ordered NiGe₀.₂₅Si₀.₇₅ (Pm) by PET-OMat-S (machine-learned potential) => bulk modulus 156 GPa
CuPt₂FeO₄ (C2/m) by PET-OMat-S (machine-learned potential) (remark: doubtful: it relaxed to a cell whose proportions differ from the given one's by over 8%) => lowest optical phonon at the zone centre (negative if imaginary) 70.69 cm⁻¹